Compound, Space group, System, Theory, Remark, Result
dicopper oxide, Pn-3m, interstitial titanium atom (Ti_i), r2SCAN with HSE06 band edges, a lower state may be missing; a charge may not be stable; an unsure finite-size correction; such peaks were too low in GaN, emission peak energy for radiative electron capture in charge state +3 1.29 eV
hafnon (hafnium orthosilicate), -, hydrogen atom occupying an oxygen lattice site (H_O), r2SCAN with HSE06 band edges, the carriers may be the host's own; such peaks were too low in GaN; this method missed its lab check on levels, peak photon energy emitted if hole capture by the -1 charge state is radiative 3.37 eV
3C-silicon carbide, -, nickel atom occupying a silicon lattice site (Ni_Si), r2SCAN with HSE06 band edges, such peaks were too low in GaN; this method missed its lab check on levels, emission peak energy for radiative electron capture in charge state +1 1.06 eV
diamond-cubic germanium, Fd-3m, substitutional sulfur impurity (S_Ge), r2SCAN with HSE06 band edges, an unsure finite-size correction; such peaks were too low in GaN; this method missed its lab check on levels, peak photon energy emitted if hole capture by the 0 charge state is radiative 0.33 eV
zirconium oxide, Pca21, interstitial cobalt atom (Co_i), r2SCAN with HSE06 band edges, a lower state may be missing; such peaks were too low in GaN, emission peak energy for radiative electron capture in charge state +2 1.78 eV
beta-Si3N4, P63/m, Pt on Si's site, r2SCAN with HSE06 band edges, a charge may not be stable; such peaks were too low in GaN, peak photon energy emitted if hole capture by the -2 charge state is radiative 2.44 eV
2H-WSe2, P63/mmc, Li on W's site, r2SCAN+rVV10 with HSE06 band edges, a lower state may be missing; such peaks were too low in GaN, peak photon energy emitted if hole capture by the -2 charge state is radiative 0.90 eV
YAl3N4, Cm, "carbon atom occupying a nitrogen lattice site (C_N), ordered alloy, 2a site coordinated by 2 Al and 2 Y at an average distance of 1.99 Å", r2SCAN with HSE06 band edges, such peaks were too low in GaN; this method missed its lab check on levels, peak photon energy emitted if hole capture by the -1 charge state is radiative 1.69 eV